Calculated properties

We ran PBEsol on monoclinic CsRbK<sub>4</sub>Br<sub>6</sub> (space group C2/m) and found that its m<sub>e</sub>* is 0.37 m_e.